Computed values

Compound, Space group, Functional, Result
tetragonal Hf₂AuIn, "P4/mmm, #123", r²SCAN, quadrupole coupling size (Au) 297 MHz; highest NQR line (Au) 149 MHz
tetragonal Cs₂OsBrCl₅, "I4mm, #107", r2SCAN+rVV10, quadrupole coupling size (Os) 780 MHz; highest NQR line (Os) 390 MHz; field gradient's asymmetry (Br) 0.27
tetragonal Sr₂IrSbN, "P4/mmm, #123", r2SCAN+rVV10, quadrupole coupling size (Ir) 1203 MHz; highest NQR line (Ir) 602 MHz
tetragonal ZrAuGe₂, "P4/nmm, #129", r²SCAN, quadrupole coupling size (Zr) 0.326 MHz; highest NQR line (Zr) 0.098 MHz; field gradient Vzz (Au) 6.36 ×10²¹ V/m²; field gradient's asymmetry (Au) 0.00
Ca2Ir2O7, Fd-3m, r²SCAN, quadrupole coupling size (Ir) 405 MHz; highest NQR line (Ir) 203 MHz
Ta2Au, Fmmm, r²SCAN, quadrupole coupling size (Au) 353 MHz; highest NQR line (Au) 182 MHz
tetragonal Sr₂Ni₃AuSb₄, "P4̄m2, #115", r²SCAN, quadrupole coupling size (Au) 50.4 MHz; highest NQR line (Au) 25.2 MHz
Ba2Cu3AuSb4, P-4m2, r²SCAN, quadrupole coupling size (Au) 30.5 MHz; highest NQR line (Au) 15.3 MHz